Simulation summary

Sc3Hf3MnTeSe (#174), AFM, alternating (10-10) planes
functional: HSE06
electronic DOS in a window of about ±0.4 eV centered on the Fermi energy: 0.493 states/eV per atom
maximum site-projected spin moment: 2.674 μB

Sn5SSe8Te (#156)
functional: LDA
electronic DOS in a window of about ±0.4 eV centered on the Fermi energy: 0.158 states/eV per atom

Ni2AgCu6Sn3 (#44), under 10 GPa
functional: r²SCAN
electronic DOS in a window of about ±0.4 eV centered on the Fermi energy: 0.351 states/eV per atom

Ca6TaSO7 (F-43m)
functional: MS-PBEl
electronic DOS in a window of about ±0.4 eV centered on the Fermi energy: 0.315 states/eV per atom

Ti4MoSe8 (#12)
functional: PBEsol
electronic DOS in a window of about ±0.4 eV centered on the Fermi energy: 0.627 states/eV per atom
spin polarisation of the electronic states near the Fermi level: -4.14 %
maximum site-projected spin moment: 1.049 μB

Sc2CrNi9 (#123)
functional: WC
electronic DOS in a window of about ±0.4 eV centered on the Fermi energy: 0.847 states/eV per atom
spin polarisation of the electronic states near the Fermi level: 32.02 %
maximum site-projected spin moment: 1.190 μB

Mo3InC2 (#194)
functional: TPSS
electronic DOS in a window of about ±0.4 eV centered on the Fermi energy: 0.692 states/eV per atom

Nb15V (#65), strained +4.5% in shear between [001] and [100]
functional: PBEsol
electronic DOS in a window of about ±0.4 eV centered on the Fermi energy: 1.377 states/eV per atom
τ_shear: 0.960 GPa

UMn2 (#63)
functional: PBEsol
electronic DOS in a window of about ±0.4 eV centered on the Fermi energy: 1.626 states/eV per atom

Pt3NiTe8 (R-3m)
functional: r2SCAN+D3(BJ)
electronic DOS in a window of about ±0.4 eV centered on the Fermi energy: 0.356 states/eV per atom

Pt3SeS3Te2 (#156), ordered P3m1 structure with 33% unlike-atom pairs
functional: HSE06+D3(BJ)
electronic DOS in a window of about ±0.4 eV centered on the Fermi energy: 0.223 states/eV per atom

Mg6Zr3Sc5 (Amm2), Amm2 order with 50% unlike pairs
functional: PBEsol
electronic DOS in a window of about ±0.4 eV centered on the Fermi energy: 0.863 states/eV per atom
relative energy taking the Amm2 atomic ordering with 62% unlike-species pairs as zero: -1.657 meV/atom

gamma-tungsten oxide (W18O49), +1.5% biaxial strain parallel to (001)
functional: optB86b-vdW
electronic DOS in a window of about ±0.4 eV centered on the Fermi energy: 0.193 states/eV per atom

Ge3Sc2Se3Te3 (#160), under 2 GPa
functional: LDA
electronic DOS in a window of about ±0.4 eV centered on the Fermi energy: 0.241 states/eV per atom

NaLuRhSb (#215)
functional: PBEsol
electronic DOS in a window of about ±0.4 eV centered on the Fermi energy: 0.352 states/eV per atom
highest zone-center phonon frequency of the computed cell: 229.7 cm^-1
configurational energy (F-43m ordering taken as zero): 122.3 meV/atom

MgZnLa2In2 (#12)
functional: LDA
electronic DOS in a window of about ±0.4 eV centered on the Fermi energy: 0.933 states/eV per atom